* TaN [P-6m2], interstitial Ar, Ar takes a site of N and pushes that atom out, under 1 bar of Ar, if no compound forms: r²SCAN (remark: not checked against measurements; the small cell strains the interstitial, raising its energy; a lower, broken-up form of the interstitial isn't counted) log₁₀ ceq (dissolved Ar atoms per host atom, T = 100 °C) -238.1, log₁₀ ceq (dissolved Ar atoms per host atom, T = 400 °C) -135.1, log₁₀ ceq (dissolved Ar atoms per host atom, T = 800 °C) -87.3
* trigonal Ni₂Al₃ [P3̄m1, trigonal], Arᵢ, in equilibrium with argon at 1 bar, assuming no compound precipitates: PBEsol on rescaled r²SCAN geometries (remark: not checked against measurements) log₁₀ ceq (dissolved Ar atoms per host atom, T = 100 °C) -90.9, log₁₀ ceq (dissolved Ar atoms per host atom, T = 400 °C) -53.3, log₁₀ ceq (dissolved Ar atoms per host atom, T = 800 °C) -35.9
* hexagonal Ti₂AlC [P6₃/mmc, hexagonal], Arᵢ, in equilibrium with argon at 1 bar, assuming no compound precipitates: PBEsol on rescaled r²SCAN geometries (remark: not checked against measurements) log₁₀ ceq (dissolved Ar atoms per host atom, T = 100 °C) -82.0, log₁₀ ceq (dissolved Ar atoms per host atom, T = 400 °C) -48.8, log₁₀ ceq (dissolved Ar atoms per host atom, T = 800 °C) -33.3
* cubic Ir [Fm3̄m, cubic], one argon atom captured by a single vacancy, p(Ar) = 1 bar, vacancies in thermal equilibrium, compound formation neglected: r²SCAN+rVV10 on rescaled r²SCAN geometries (remark: not checked against measurements) log₁₀ ceq (dissolved Ar atoms per host atom, T = 100 °C) -121.1, log₁₀ ceq (dissolved Ar atoms per host atom, T = 400 °C) -70.0, log₁₀ ceq (dissolved Ar atoms per host atom, T = 800 °C) -46.3